* gaseous trifluoroacetic acid (CF3COOH), F atom (bonded to C; one of 3 alike), free molecule: CCSD(T) with a fixed core hole on r2SCAN+rVV10 geometries F 1s core-level shift (CLS) from the line of F bound to H in gas-phase HF 0.42 eV